Simulation summary

gaseous TeOBr, name: bromooxotellurium by binary-encounter-Bethe (BEB) theory on G0W0 levels//ωB97X-D3(BJ) (remark: not checked against measurements) → total ionization cross section at an incident electron energy of 70 eV 10.5 Å², total ionization cross section at an incident electron energy of 100 eV 9.99 Å², total ionization cross section at an incident electron energy of 200 eV 7.69 Å², total ionization cross section at an incident electron energy of 500 eV 4.40 Å², total ionization cross section at an incident electron energy of 1000 eV 2.64 Å²
a bilayer of GaSe-type GaInSe2 (Se-In-Ga-Se from the bottom) on ZrSe2 in AbC BccB stacking, sites lettered from the bottom, anions in capitals, strained to a common lattice by HSE06 on r²SCAN+rVV10 geometries (remark: not checked against measurements) → calculated energy band gap 1.32 eV
hexagonal SiC [P6_3mc, #186], P_C at the C core of the Frank partial bounding an intrinsic stacking fault, 4H polytype, Burgers vector 1/4[0001], line along ⟨11-20⟩, fault plane (0001), lowest core structure found, one defect per 12.3 Å of line by r2SCAN (remark: this method missed its lab check in Si) → dislocation binding energy for a Fermi level 0.57 eV above the valence band maximum, positive if attractive 2.39 eV, dislocation binding energy for a Fermi level 1.74 eV above the valence band maximum, positive if attractive 2.39 eV
splitting of surface-bound BOC(CH3)(CHC(CH3)(O)) into surface-bound acac and one B adatom on the (111) face of Mo, acac: acetylacetonate by rev-vdW-DF2 → r(B···O) of the scissile bond in the transition structure 2.12 Å, modulus of the imaginary harmonic frequency of the transition structure on a rigid slab 131 1/cm, q_Bader(ads) at the TS -1.84 e, ZPE correction to Ea,fwd -0.02 eV